Calculated properties

ZrO₂ in the tetragonal P42/nmc phase with 6.25% germanium substitution on the cation sublattice (on a (111) polar-phase template at +1% epitaxial strain, in its own energetically favored orientation, one Zr₃₀Ge₂O₆₄ quasirandom configuration) was studied in r2SCAN+rVV10, where its mean Bader charge on Ge atoms equals 2.48 e, its mean Bader charge on Zr atoms equals 2.70 e and its mean Bader charge on O atoms equals -1.34 e.
polar orthorhombic (Pca21) Hf₀.₅Zr₀.₅O₂ with Ge on 6.25% of the cation sites (on a (001) polar-phase template at +1% epitaxial strain, in its own energetically favored orientation, one Hf₁₅Zr₁₅Ge₂O₆₄ quasirandom configuration) was studied in r2SCAN+rVV10, where its mean Bader charge on Ge atoms equals 2.52 e, its mean Bader charge on Hf atoms equals 2.73 e, its mean Bader charge on Zr atoms equals 2.69 e and its mean Bader charge on O atoms equals -1.35 e.